Ca₆Ti₆GeF₄₀ (space group C2/m, #12); HSE06; atomic volume 18.4 Å^3/atom